Simulation summary

Crystal & Space group & System & Theory & Remark & Conduction-band effective mass [m₀] & experiment \\
\hline
CdLi2SiSe2Te2 & Fmm2 & - & DFT-PBEsol & doubtful & 0.24 & - \\
tin fluoride SnF4 & C2/c & - & DFT (LDA) & - & 0.40 & - \\
Zn3Mg2SeSTe3 & C2221 & - & TASK & - & 0.24 & - \\
C6H16I2N2Pd & C2/c & at 3 GPa & DFT (r2SCAN) & - & 1.03 & - \\
orthorhombic ZnGeN2 & Pna21 & -1% uniaxial strain along [001] & DFT-PBEsol & - & 0.19 & - \\
RbCaH3 & Pm-3m & +2.4% biaxial strain in the (001) plane & hybrid DFT (HSE06) & doubtful & 0.49 & - \\
Ga4Se3S & P63mc & +1.2% uniaxial strain along [1-100] & EV93 & - & 0.20 & - \\
α-Si3N4 & - & +3.6% shear strain between [0001] and [11-20] & DFT-PBEsol & - & 0.67 & Si3N4 (amorphous): electron mass = 0.5 m_e (film, approximate value) \\
SrNb2O6 & P-31m & at 7.5 GPa & DFT (r2SCAN) & doubtful & 1.56 & - \\
AuRb2K3O2Te & P-4m2 & - & hybrid DFT (HSE06) & - & 0.90 & - \\
Rb3TeO3F3 & R3 & - & r2SCAN+D3(BJ) & - & 0.68 & - \\
AlLaPAs & Cm & - & DFT (r2SCAN) & - & 0.39 & - \\
C2I6Se & P21/m & at 3 GPa & GLLB-SC & - & 0.28 & - \\
C6H11AuCl2S3 & P212121 & - & BEEF-vdW & - & 2.71 & - \\
α-PbO2-type MgH2 & - & +1.6% uniaxial strain along [010] & r2SCAN+D4 & - & 0.53 & - \\
magnesium indium hafnium oxide MgIn2HfO6 & R-3 & - & hybrid DFT (HSE06) & - & 0.35 & - \\
ZnMgAsO4F & C2/c & - & mBJ & - & 0.49 & - \\
Ag2SiSe3 & Cc & - & DFT (r2SCAN) & - & 0.13 & - \\
C13H12N2O2 & P-1 & +0.8% biaxial strain in the (001) plane & DFT (LDA) & - & 7.73 & - \\
CdGeI4 & C2/m & - & DFT (LDA) & doubtful & 0.31 & - \\
calcium aluminum niobium oxide Ca2AlNbO6 & Fm-3m & - & hybrid DFT (HSE06) & - & 0.82 & - \\
In2CS & I-42d & +1.5% uniaxial strain along [110] & GLLB-SC & - & 0.09 & - \\
SiO2 & Cc & +1.5% shear strain between [010] and [001] & DFT (r2SCAN) & - & 0.55 & SiO2 (amorphous): electron mass = 0.5 m_e (film, tunnelling effective mass, thermally grown thin oxide, Fowler-Nordheim tunnelling) \\
MgPb3S2Se2 & R-3m & - & DFT (r2SCAN) & - & 0.27 & - \\